Simulation summary

With r²SCAN+rVV10 on rescaled rev-vdW-DF2 geometries, we obtain for the (112) slab of tetragonal MoSi₂ with one Mg atom substituted at the Mo site 1.1 Å below its Si-terminated surface (Mg moves off-site on relaxation) (remark: the same calculation in rev-vdW-DF2 missed its lab check on pure metals) a formation energy of substitutional Mg on the Mo site (referenced to the elemental solids) of 2.64 eV and an E_seg (vs. equivalent site 5.0 Å deep, negative when this site is preferred) of -0.60 eV.

With ωB97M-V/SMD//B3LYP-D4 with 12 explicit outer waters plus a DLPNO-CCSD(T) correction found without them, we obtain for the substitution of NH₃ for H₂O in aqueous [Pd(NH₃)(H₂O)₃]²⁺ to form [Pd(NH₃)₂(H₂O)₂]²⁺ (remark: the same calculation in ωB97M-V/SMD missed its lab check; the method's mean absolute error on like measurements is 2.3 log units) a log10 of the association constant at 25 °C of 11.0.